Calculated properties

[r²SCAN] Ni₃InAlSe₂ in R3̄m, No. 166 (remark: the magnetic order is undecided): net spin moment = 0.06 μB per atom
[r²SCAN] Ruddlesden–Popper Cs₂PbI₂Cl₂: formation enthalpy = -1.66 eV/atom
[PBEsol] TiV₂S₄ in C2/m, No. 12 (remark: the magnetic order is undecided): net spin moment = 0.12 μB per atom
[r²SCAN+rVV10] Mn3Ti2V3O12 in P1: net spin moment = 0.10 μB per atom
[r²SCAN+U] Mn₂B₆O₁₁ in P4bm, No. 100: maximum atomic magnetic moment μ_max = 4.28 Bohr magnetons, spontaneous magnetization = 0.00 T, energy by which FM order is favored over the best competing order = -15 meV per magnetic atom
[r²SCAN+U] Ba₂NiO₃ in Cmcm, No. 63: formation enthalpy = -2.26 eV/atom
[r²SCAN] BaLaMnO₄ in I4mm, No. 107: formation enthalpy = -2.95 eV/atom
[PBE] TiVRh₄Ga₂ in P4/mmm, No. 123: density = 9.50 g/cm^3, energy relative to the most stable decomposition products = 47 meV/atom, energy of cohesion = 5.51 eV/atom, total DOS at the Fermi energy = 1.24 per eV per atom
[HSE06] CaIn₂AsP in P3̄m1, No. 164: calculated minimum vertical gap between the valence and conduction bands = 0.95 eV
[r²SCAN] KTlF4 in I41/a: high-frequency dielectric constant ε∞ (r2SCAN) = 2.56
[r²SCANh] Li₂WO₄ (lithium tungstate) in Fd3̄m, No. 227: formation enthalpy = -2.38 eV/atom; vs experimental value: Li2WO4 (trigonal, R-3): formation enthalpy -1604 kJ/mol
[r²SCAN+U] Ra2WMoO6 in I4/mmm: net spin moment = 0.00 μB per atom
[PBE] Rh₃SnB in P4/mbm, No. 127: density = 10.24 g/cm^3, energy relative to the most stable decomposition products = -39 meV/atom, energy of cohesion = 5.75 eV/atom, total DOS at the Fermi energy = 0.18 per eV per atom
[r²SCAN] Li₄SnS₄ (lithium orthothiostannate) in I4₁/amd, No. 141: net spin moment = 0.00 μB per atom
[r²SCAN+rVV10, harmonic] LiBF₄ (lithium tetrafluoroborate) in I4₁/a, No. 88: minimum optical phonon frequency at q = 0 (r2SCAN, imaginary given as negative) = 81 cm-1, maximum Γ-point phonon frequency ω_max (r²SCAN, no non-analytic term correction) = 1133 cm-1, lowest cell-doubling phonon frequency (r2SCAN, negative if imaginary) = 38 cm-1, largest-magnitude imaginary frequency in the r2SCAN phonon spectrum (shown as negative, 0 if none) = 0 cm-1, max. phonon freq. (r2SCAN) = 1180 cm-1, average phonon frequency (r2SCAN) = 455 cm-1
[PBE] TiWP2 in Imm2: net spin moment = 0.00 μB per atom